[r²SCAN] Ta substituting for Al at the Σ5 (310)[001] symmetric tilt grain boundary in θ-CuAl2, 1.1 solute atoms per nm² (remark: may include another fault beside the boundary): nearest-neighbor Ta-Al distance (shortest) = 2.73 Å, nearest-neighbor Ta-Cu distance (shortest) = 2.92 Å, Bader charge q_B of the Ta impurity = -0.11 e, increase in normal expansion over the pure, solute-free grain boundary = -0.02 Å